Calculated properties

monoclinic LiAg₃In₂Cl₆ (C2, monoclinic) | DFT (PBEsol) (remark: doubtful: the cell and its end members may not have kept one structure) | energy of mixing ΔE_mix (reference states: Li₂InCl₃ and Ag₂InCl₃, both in space group Immm) 3.230 meV per atom